Calculated properties

* ordered Hf0.5Zr0.5O2 (Pc), defect pair of interstitial oxygen and a silicon-for-hafnium substitution, polar orthorhombic phase, Hf and Zr in alternate (001) planes, charge -1, spin 1/2, about C1 symmetry, nucleus: O with 1 Si at 1.76 Å, 1 Hf at 2.18 Å and 1 Zr at 2.37 Å, 2.49 Å from the atom with the most spin: r2SCAN on HSE06 geometries (remark: this charge is never the stable one; in a test radical the isotropic part was over 25% off the all-electron value) ¹⁷O A_iso -13.7 MHz, electron–nuclear dipolar coupling constant T for ¹⁷O (A∥ = A_iso + 2T) -7.51 MHz
* Nb(110) + 26.1 O/nm² (adsorbed on the bare surface), 0.92 nm² surface cell: RPBE//r2SCAN+rVV10 (remark: a rebuilt layer, which a real surface needn't reach; r2SCAN+rVV10 missed its lab check on level shifts) work function Φ 4.44 eV, work function shift with respect to the unmodified surface 0.06 eV
* gaseous Zn(dmae), name: (2-dimethylaminoethoxo)zinc: G0W0@ωB97X-D3(BJ)//ωB97X-D3(BJ) (remark: not checked against measurements) IE of occupied level 19, numbered from the top with degenerate levels merged 17.0 eV, IE of occupied level 20, numbered from the top with degenerate levels merged 17.2 eV, IE of occupied level 21, numbered from the top with degenerate levels merged 19.4 eV, IE of occupied level 22, numbered from the top with degenerate levels merged 21.2 eV, IE of occupied level 23, numbered from the top with degenerate levels merged 23.7 eV, IE of occupied level 24, numbered from the top with degenerate levels merged 23.8 eV
* ferroelectric orthorhombic hafnium(IV) oxide, defect pair of a tantalum-for-hafnium substitution and a magnesium-for-hafnium substitution, charge 0, spin 1/2, about C1 symmetry, nucleus: Hf with 7 O at 2.02 to 2.26 Å, 2.24 Å from the atom with the most spin: DFT-HSE06 (remark: this charge is never the stable one; the electron may be partly the host's own) spin density integrated over the atom's Voronoi cell -0.010 electrons, p-orbital spin population in the atom's PAW sphere -0.001 electrons, Nd↑ − Nd↓ in the atom's PAW sphere -0.010 electrons
* tetragonal MoSi2 (moly disilicide) (I4/mmm), cleavage fracture on a (001) plane decorated with Cu_Mo substitutional defects, C11b, Cu areal density 2.44 atoms/nm², i.e. 1 per 4 primitive cells of the cleavage plane, no net charge, cleavage between layers separated by 1.33 Å, symmetric Si termination: DFT-r2SCAN (remark: not checked against measurements) relaxed ΔW_sep per Cu atom (bulk-to-surface E_seg, negative if embrittling) -2.18 eV, relative shift of the relaxed separation work from the pure-crystal value -17.3 %, Griffith work of fracture after relaxation (both fracture surfaces together) 4.08 J/m2
* m-zirconium(IV) oxide, defect pair of a magnesium-for-zirconium substitution and a germanium-for-zirconium substitution, net charge -2 e: DFT-r2SCAN Bader charge on a single O atom at 0.8 Å from the defect centre -1.35 e, Bader charge on a single O atom at 2.2 Å from the defect centre -1.30 e, O QTAIM charge (single atom, 2.4 Å from the defect centre, lower-valued of 2 site types there) -1.39 e, Bader charge of one O atom 2.4 Å from the defect center (higher value of the 2 types at that distance) -1.31 e, Bader charge on a single Zr atom at 2.8 Å from the defect centre 2.66 e, ⟨q_Bader⟩ over 4 O atoms at 3.0 Å from the defect centre -1.34 e
* non-crystalline In-Ga oxide of metal composition In:Ga = 2:1, O atom (bonded to 2 In and 1 Ga; 2.82 Å from the defect) at an O vacancy (charge +2; the missing O was bonded to 4 In; nearest metals In at 2.1 Å, In at 2.2 Å, In at 2.4 Å, In at 2.7 Å and In at 3.2 Å): LAK on r2SCAN geometries (remark: such values missed their lab check; a learned potential made the glass; the sign means little, as η is near 1) ¹⁷O C_Q -5.19 MHz
* gas-phase ion-pair formation e⁻ + NiH(iPr-amd) → NiH⁻ + iPr-amd⁺ (rearranged) + e⁻, iPr-amd: N,N'-diisopropylacetamidinato: ωB97M-V//ωB97X-D3(BJ) (remark: not checked against measurements; a ground state's spin is unsure) thermochemical threshold Eth(0 K) 8.12 eV
* BP (F-43m), Ga on P's site at the B core of the 30° Shockley partial, Burgers vector 1/6⟨112⟩, line along ⟨110⟩, glide plane (111), core structure: glide set, with its core atoms paired along the line, one defect per 12.8 Å of line: HSE06 on r2SCAN geometries (remark: not checked against measurements) thermodynamically stable defect charge state at the core, midgap Fermi level 0.00 e, lowest-formation-energy charge state in the bulk crystal, EF at midgap -1 e, Fermi level above the bulk VBM at which the defect at the core changes between charge states +1 and 0 0.24 eV, Fermi level above the bulk VBM at which the defect at the core changes between charge states 0 and -1 1.35 eV, charge transition level ε(+1/0) in the bulk, relative to the VBM 0.13 eV, charge transition level ε(0/-1) in the bulk, relative to the VBM 0.63 eV
* RuAl(110) with 1.0 Br per nm² on its terrace, etch step *RuBr + *Br → RuBr2(g) (the Ru is an adatom, and takes Br from the terrace), 1.00 nm² cell: r2SCAN+rVV10 (remark: r2SCAN+rVV10's magnetism here may be an artefact; the open-shell product is less sure) ZPE correction to ΔEr to the separated products -0.03 eV
* non-crystalline Ga-Zn oxide of metal composition Ga:Zn = 1:5, Zn atom (bonded to 4 O; 3.22 Å from the defect) at an O vacancy (charge 0; the missing O was bonded to 1 Ga and 3 Zn; nearest metals Zn at 1.5 Å, Zn at 1.6 Å, Zn at 1.6 Å, Ga at 2.6 Å and Zn at 3.2 Å): DFT-r2SCAN (remark: not checked against measurements; a learned potential made the glass; with the core hole its sign may differ) Zn 1s XPS binding energy shift (initial-state approximation) referenced to the mean of all Zn sites in the defect-free film 0.49 eV, initial-state zinc 1s core-electron binding energy minus that of the same atom without the defect 0.07 eV
* zircon-type ZrSiO4, defect pair of an oxygen-site vacancy and a phosphorus-for-silicon substitution, charge 0, spin 1/2, about Cs symmetry, nucleus: Si with 4 O at 1.63 Å, 3.62 Å from the atom with the most spin: DFT-HSE06 spin density integrated over the atom's Voronoi cell 0.006 electrons, spin-up minus spin-down s occupation in the atom's PAW sphere 0.003 electrons, p-orbital spin population in the atom's PAW sphere 0.002 electrons, Nd↑ − Nd↓ in the atom's PAW sphere 0.001 electrons